Computed values

GeV4Se8 in I-4m2 by r2SCAN meta-GGA -> shear modulus 29 GPa, Young's modulus 73 GPa
hexagonal CaZnOSe (21-30) surface in P63mc by r2SCAN meta-GGA -> surface energy 0.65 J/m²